Computed values

orthorhombic MgGeN₂ (Pna2₁) by GIPAW in r2SCAN-L, on the structure from r2SCAN -> ²⁵Mg chemical shift 62.4 ppm